First-principles data

Compound & System & Method & Remark & Result \\
\hline
thermal ALD of RuSi on Ru/Si-terminated CsCl-type RuSi(110) from Ru(dmbd)(CO)3, then SiH3CH3 & doses: 10 Pa for 2 s then 100 Pa for 10 s, with 5 s purges, dmbd: 2,3-dimethylbutadiene & a mean-field microkinetic model on RPBE//rev-vdW-DF2 (worse than guessing on published processes) & this model missed its lab check; growth from the precursor alone may be false; the model has no sink for the precursor's carbon, so any that stays limits growth; no growth of RuSi, with solid C favoured; that may be false, as this functional puts deposition too far uphill & net Ru GPC at 100 °C 0.00 atoms/nm²; net Si GPC at 100 °C 0.00 atoms/nm²; net Ru GPC at 300 °C 0.00 atoms/nm²; net Si GPC at 300 °C 0.00 atoms/nm² \\
thermal atomic layer deposition of Ru on Ru(0001) using [RuCl2(CO)3]2, HI and H2, pulsed in that order & doses: 10 Pa for 2 s then 100 Pa for 10 s then 100 Pa for 10 s, with 5 s purges & a mean-field microkinetic model on rev-vdW-DF2 (worse than guessing on published processes) & this model missed its lab check; the model has no sink for the precursor's carbon, so any that stays limits growth; by-products leave only because the model's crowding weakens their binding; unlimited, CVD-like growth from an endless supply of gas & net Ru GPC at 400 °C 22 atoms/nm² \\